Simulation summary

interstitial O near the interface of Al2O3 on Ga-terminated GaAs(001), 2.4 Å into the GaAs from interface 2, the lower cation-terminated (001) face of GaAs against Al2O3, bonded to 1 As + 1 Ga at charge 0, bonded to 4 Ga at charge -2 | HISS (remark: one site in one model; one charge is only metastable; its depth differs with its charge; the same calculation in HSE06 missed its lab check) | Et − Ev (0/-1), GaAs: 3.33 eV | Et − Ev (0/-2), GaAs: 1.80 eV